First-principles data

## amorphous InGaZnO4 of low density (5.24 g/cm³), Zn atom (bonded to 5 O; 3.23 Å from the defect) at an O vacancy holding one H (charge -1; as H on metal; the missing O was bonded to 2 Ga and 2 Zn; nearest metals Ga at 1.8 Å, Zn at 2.5 Å, Ga at 2.9 Å, In at 3.3 Å and Zn at 3.5 Å)
HSE06 on r2SCAN geometries results
remark: such values missed their lab check; a learned potential made the glass; it may ionize in a larger cell; metals trap two of the electrons, and in HSE06 such forms are almost never as stable as charge +1; includes a lasting rearrangement of the glass
nuclear quadrupole coupling constant C_Q of ⁶⁷Zn: 13.8 MHz

## amorphous In-Zn oxide (In:Zn = 1:5), Zn atom (bonded to 4 O; 3.65 Å from the defect) at an O vacancy (charge +2; the missing O was bonded to 3 In; nearest metals In at 2.1 Å, In at 2.3 Å, In at 2.9 Å, Zn at 2.9 Å and Zn at 3.1 Å)
LAK on r2SCAN geometries results
remark: such values missed their lab check; a learned potential made the glass; includes a lasting rearrangement of the glass; the sign means little, as η is near 1
nuclear quadrupole coupling constant C_Q of ⁶⁷Zn: 22.4 MHz

## amorphous gallium-zinc oxide (1:2 Ga:Zn), Zn atom (bonded to 4 O at 1.85 to 2.27 Å), defect-free, melt-quenched sample 1
DFT (r2SCAN) results
remark: such values missed their lab check; a learned potential made the glass
nuclear quadrupole coupling constant C_Q of ⁶⁷Zn: -35.0 MHz
quadrupolar asymmetry: 0.50

## amorphous indium gallium zinc oxide with an atomic ratio of In:Ga:Zn = 1:1:4, Zn atom (bonded to 4 O; 3.54 Å from the defect) at interstitial H (charge +1; as a hydroxyl; nearest metals Zn at 2.3 Å, Zn at 2.5 Å, Zn at 2.5 Å, In at 2.6 Å and Ga at 2.7 Å)
HSE06 on r2SCAN geometries results
remark: such values missed their lab check; a learned potential made the glass
nuclear quadrupole coupling constant C_Q of ⁶⁷Zn: -22.1 MHz